Calculations on an O atom (bonded to 1 In and 3 Ga at 1.94 to 2.29 Å) in a-InGaO (In:Ga = 1:2) (pristine structure from quench run 3) with HSE06 on r2SCAN geometries (remark: such values missed their lab check; a learned potential made the glass) yield a quadrupole coupling C_Q of ¹⁷O of 3.30 MHz. Calculations on an O atom (bonded to 4 Ga; to 3 Ga without the defect; 2.64 Å from the defect) at an O vacancy (charge +2; the missing O was bonded to 3 Ga; nearest metals Ga at 1.9 Å, Ga at 1.9 Å, Ga at 2.0 Å, Ga at 3.1 Å and Ga at 3.2 Å) in amorphous-phase Ga2O3 with r2SCAN (remark: such values missed their lab check; a learned potential made the glass) yield a quadrupole coupling C_Q of ¹⁷O of 4.80 MHz and a field-gradient asymmetry η of 0.18.